First-principles data

According to r²SCAN-L, Cd2Hg2STe3 (space group R3m) has a computed energy of the lowest unoccupied state relative to the highest occupied state of 0.000 eV. At the DD-RSH-CAM level, Mo substituting for Zr in monoclinic ZrO2 (space group P21/c) (1 in 8) shows a computed energy of the lowest unoccupied state relative to the highest occupied state of 4.471 eV, a total spin magnetic moment of the cell of 2 Bohr magnetons and a maximum site-projected spin moment of 1.324 Bohr magnetons. According to r²SCAN+D3(BJ)-ATM, a Cs_Fr center in monoclinic FrVTe₂ (space group C2/c, #15) (doped with 25% cesium) has a computed energy of the lowest unoccupied state relative to the highest occupied state of 0.140 eV. According to DD-PBE0, a Ti_Ga center in beta-GaSe (space group P6₃/mmc, #194) (1 out of 16) has a computed energy of the lowest unoccupied state relative to the highest occupied state of 0.000 eV, a total spin magnetic moment of the cell of 1 Bohr magnetons and a maximum site-projected spin moment of 0.800 Bohr magnetons. At the DFT-HSE06 level, a neutral v_Sb center (site 4 of 4) in triclinic In₅Ga₃As₄Sb₄ (space group P1, #1) (32-atom host supercell) shows a computed energy of the lowest unoccupied state relative to the highest occupied state of 0.000 eV. At the DFT-HSE06 level, monoclinic In₅Al₂As₄Sb₃ (space group Cm, #8) shows a computed energy of the lowest unoccupied state relative to the highest occupied state of 0.054 eV. According to DD-RSH-CAM, a Ru_Zn center in chalcopyrite-type ZnSiP₂ (doped with 10% ruthenium) has a computed energy of the lowest unoccupied state relative to the highest occupied state of 1.056 eV, a total spin magnetic moment of the cell of 2 Bohr magnetons and a maximum site-projected spin moment of 1.179 Bohr magnetons. According to SOGGA11, a Ru_In center in roquesite (CuInS₂) (1 out of 8) has a computed energy of the lowest unoccupied state relative to the highest occupied state of 0.000 eV. According to SCAN, triclinic Ba₂GaAsO (space group P1̄, #2) has a computed energy of the lowest unoccupied state relative to the highest occupied state of 0.172 eV. According to DFT (LDA), Sn substituting for In (next to 2 As and 2 Sb) in In3Al3As4Sb2 (space group Cm) (1 in 9) has a computed energy of the lowest unoccupied state relative to the highest occupied state of 0.000 eV. At the DFT-HSE06 level, a neutral In_As center (next to 4 Al) in orthorhombic InGa₂Al₃As₆ (space group Pmm2, #25) (24-atom host supercell) shows a computed energy of the lowest unoccupied state relative to the highest occupied state of 0.000 eV. According to DD-PBE0, a Bi_Pt center in monoclinic Rb₂PtTe₂ (space group C2/m, #12) (1 out of 7) has a computed energy of the lowest unoccupied state relative to the highest occupied state of 0.947 eV, a total spin magnetic moment of the cell of 1 Bohr magnetons and a maximum site-projected spin moment of 0.346 Bohr magnetons. At the mBEEF level, a Bi_Se center in tetragonal BeAg₂GeSe₄ (space group I4̄, #82) (1 out of 16) shows a computed energy of the lowest unoccupied state relative to the highest occupied state of 0.227 eV. At the DFT-PBEsol level, an As_Sb center (site 3 of 4) in orthorhombic In₅Al₂Sb₇ (space group Imm2, #44) (1 out of 14) shows a computed energy of the lowest unoccupied state relative to the highest occupied state of 0.046 eV. At the GW (G₀W₀@r²SCAN) level, monoclinic AuTlBr₄ (space group C2/m, #12) shows a computed energy of the lowest unoccupied state relative to the highest occupied state of 2.363 eV. According to DFT (LDA), an Al_Zn center (site 2 of 4) in trigonal ordered ZnSe₀.₂₅Te₀.₇₅ (space group P3m1, #156) (doped with 25% aluminum) has a computed energy of the lowest unoccupied state relative to the highest occupied state of 0.000 eV.